{"compound": "m-HfO2", "system": "Au_Hf center, total magnetization (μB): 1 for q = +2, 0 for q = +1", "method": "DD-r²SCAN", "remark": "such values missed their lab check", "vertical PL energy, conduction band electron captured by the defect at q = +2 [eV]": 4.58}